[r²SCAN-D4/SMD//B3LYP-D4] aqueous cleavage of the Si-Si bond of SiF-Si across the dimer of a nine-atom cage cut from Si(100) and capped with H (a cluster model of silicon) by water, associative pathway in pure water, 3 extra explicit H2O (remark: this method missed its lab check): relative Gibbs energy of the post-reaction complex (25 °C, separated reactants as zero) = -76.9 kJ mol⁻¹
[ωB97M-V/SMD//B3LYP-D4] OH⁻ attack on a Ge(SiH3)(OH)2-SiH3 cluster representing SiGe with Ge–Si bond rupture in aqueous medium, with 1 more explicit water and 1 M etchant, adduct-forming associative path (remark: this method missed its lab check; with so few waters the separated reactants lie too high, so the etchant seems too reactive): relative Gibbs energy of the post-reaction complex (25 °C, separated reactants as zero) = -35.1 kJ mol⁻¹